Simulation summary

cubic barium aluminum tantalate (Ba2AlTaO6) (No. 225) was studied in r2SCAN meta-GGA (remark: without LO-TO splitting), where its highest-frequency Γ mode without LO–TO splitting equals 782 1/cm.

rhombohedral PbSi3Ge4 (No. 160) (-0.75% biaxial strain in the (0001) plane) was studied in LAK, where its computed Eg equals 0.00 eV.

orthorhombic Li2TaNbO6 (No. 38) (+1% biaxial strain in the (001) plane) was studied in revPBE0+SOC, where its computed Eg equals 5.88 eV.

cubic La3ScO (No. 221) was studied in DFT-LDA, where its average DOS within approximately ±0.2 eV of the Fermi level equals 0.885 states/eV per atom, its isotropic shear modulus μ (Hill approximation) equals 36.22 GPa, its modulus of elasticity (Hill average) equals 92.20 GPa, its C11 equals 114.8 GPa, its C12 equals 43.97 GPa and its C44 equals 36.76 GPa.

orthorhombic CdHgZnTe3 (No. 44) was studied in DFT-LDA, where its directionally averaged hole effective mass (harmonic mean) equals 0.073 mₑ.

Within PBEsol+D3, CsK2Cu3As2 (R-3m) is found to have a computed Eg of 0.85 eV.

BaLaAuGa (F-43m) was studied in WC, where its computed Eg equals 0.00 eV.

rhombohedral RbCl3 (No. 166) (on the lattice of KCl3) was studied in DD-r2SCANH, where its computed minimum direct band gap equals 6.319 eV.

Within HSE12s, orthorhombic Ti3Pt3GeSi2 (No. 44) is found to have a bulk elastic modulus of 186 GPa.

Within r2SCAN+D3(BJ)-ATM, VMoP2 (Imm2) is found to have a V/N of 13.7 A^3/atom.

Within DFT-LDA, tetragonal MgPt2Ga (No. 123) is found to have a formation energy per atom of -0.79 eV/atom.

rhombohedral CdIn4P4Se (No. 160) (+1.2% shear strain between [1-100] and [11-20]) was studied in vdW-DF (remark: doubtful: the gap is so narrow that the bands may be crossed or inverted), where its computed minimum direct band gap equals 0.116 eV.